Computed values

At the MACE-MPA-0 (machine-learned potential) level, Ni5Co4Fe3 (space group P4/mmm) shows a volume of 11.2 Å³/atom.